According to PET-MAD-S 1.6 (machine-learned potential), BiSbV₃ (R3̄m) (remark: doubtful: the cell and its end members may not have kept one structure) has a mixing energy relative to V₃Sb₂ and V₃Bi₂ in the R3̄m structure of 11.35 meV per atom. According to LDA, V6BiSb3 (R3m) (remark: doubtful: the cell and its end members may not have kept one structure) has a mixing energy relative to V₃Sb₂ and V₃Bi₂ in the R3̄m structure of 15.51 meV per atom.